First-principles data

Q: What does MACE-MPA-0 (machine-learned potential) give for Ga4SbAs3 (space group Cm)?
A: The average volume per atom is 25.2 Å^3/atom.

Q: What does MACE-MPA-0 (machine-learned potential) give for rhombohedral ordered Sn₀.₁₈₇₅Ge₀.₄₃₇₅Si₀.₃₇₅ (space group R3m)?
A: The min. optical phonon freq. at Γ (imag. as negative) is 29.96 cm-1.